First-principles data

the gas-phase dissociation Al(iPr)Cl⁺ → AlCl⁺ + iPr was studied in ωB97M-V//ωB97X-D3(BJ) (remark: not checked against measurements), where its dissociation energy (T = 0 K) equals 3.53 eV.
Within PBE0-D3(BJ)//ωB97X-D3(BJ), neutral loss of CO on electron ionization of gaseous RhCl(CO)2 (products: RhCl(CO)⁺ + CO + 2 e⁻) (remark: not checked against measurements) is found to have a thermochemical threshold at 0 K of 11.12 eV.